SnGeSi2 (space group I-42d) by r²SCAN -> electric field gradient (EFG) V$_{zz}$ at tin nuclei 1.01 ×10²¹ V/m², asymmetry parameter η of the Sn EFG tensor 0.00, electric field gradient (EFG) V$_{zz}$ at germanium nuclei -0.086 ×10²¹ V/m², asymmetry parameter η of the Ge EFG tensor 0.00, size of the Ge NMR quadrupolar coupling C$_{Q}$ 0.406 MHz, max. NQR freq. (Ge) 0.068 MHz
Ti3CoC (space group Cmcm) by r²SCAN -> electric field gradient (EFG) V$_{zz}$ at cobalt nuclei -5.55 ×10²¹ V/m², asymmetry parameter η of the Co EFG tensor 0.61, size of the Co NMR quadrupolar coupling C$_{Q}$ 56.4 MHz, max. NQR freq. (Co) 11.6 MHz, electric field gradient (EFG) V$_{zz}$ at carbon nuclei 0.37 ×10²¹ V/m², asymmetry parameter η of the C EFG tensor 0.56
orthorhombic ordered Hf$_{0.5}$Zr$_{2.5}$Al (space group Pbam, orthorhombic) by r²SCAN -> electric field gradient (EFG) V$_{zz}$ at hafnium nuclei -4.31 ×10²¹ V/m², asymmetry parameter η of the Hf EFG tensor 0.03, size of the Hf NMR quadrupolar coupling C$_{Q}$ 351 MHz, max. NQR freq. (Hf) 75.3 MHz, electric field gradient (EFG) V$_{zz}$ at aluminum nuclei -0.11 ×10²¹ V/m², asymmetry parameter η of the Al EFG tensor 0.17
Y2MgPdO6 (space group P21/c) by r²SCAN -> electric field gradient (EFG) V$_{zz}$ at yttrium nuclei -8.21 ×10²¹ V/m², asymmetry parameter η of the Y EFG tensor 0.46, electric field gradient (EFG) V$_{zz}$ at magnesium nuclei -0.37 ×10²¹ V/m², asymmetry parameter η of the Mg EFG tensor 0.81, size of the Mg NMR quadrupolar coupling C$_{Q}$ 1.79 MHz, max. NQR freq. (Mg) 0.490 MHz
orthorhombic francium silver chloride (FrAgCl₂) (space group Cmcm) by r2SCAN+rVV10 -> electric field gradient (EFG) V$_{zz}$ at francium nuclei 5.73 ×10²¹ V/m², asymmetry parameter η of the Fr EFG tensor 0.55, electric field gradient (EFG) V$_{zz}$ at silver nuclei 4.35 ×10²¹ V/m², asymmetry parameter η of the Ag EFG tensor 0.78
monoclinic strontium lanthanum technetium nitride SrLaTcN$_{4}$ (space group P2$_{1}$/m, monoclinic) by r²SCAN -> electric field gradient (EFG) V$_{zz}$ at strontium nuclei -5.75 ×10²¹ V/m², asymmetry parameter η of the Sr EFG tensor 0.17, size of the Sr NMR quadrupolar coupling C$_{Q}$ 42.4 MHz, max. NQR freq. (Sr) 7.05 MHz, electric field gradient (EFG) V$_{zz}$ at lanthanum nuclei -12.8 ×10²¹ V/m², asymmetry parameter η of the La EFG tensor 0.99
Zn3Ga3Al (space group P63/m) by r²SCAN -> electric field gradient (EFG) V$_{zz}$ at zinc nuclei -1.53 ×10²¹ V/m², asymmetry parameter η of the Zn EFG tensor 0.84, size of the Zn NMR quadrupolar coupling C$_{Q}$ 4.51 MHz, max. NQR freq. (Zn) 1.22 MHz, electric field gradient (EFG) V$_{zz}$ at gallium nuclei -1.26 ×10²¹ V/m², asymmetry parameter η of the Ga EFG tensor 0.38
tetragonal La-Pt-Ag-Ga compound La$_{2}$Pt$_{4}$AgGa$_{3}$ (space group P-4m2, tetragonal) by r²SCAN -> electric field gradient (EFG) V$_{zz}$ at lanthanum nuclei -5.65 ×10²¹ V/m², asymmetry parameter η of the La EFG tensor 0.85, size of the La NMR quadrupolar coupling C$_{Q}$ 28.2 MHz, max. NQR freq. (La) 5.57 MHz